First-principles data

According to r2SCAN+rVV10, the ligand transfer Cl* + Zn(CH3)2 → CH3* + ZnCl(CH3), which hands CH3 to a top Cu atom (originally bonded to 3 Cl) on (110) surface of CuCl (1.60 nm² surface cell) (remark: the product has a lower form; the whole slab distorted, so it may not be the real surface) has a new carbon–copper bond length in the product of 2.00 Å.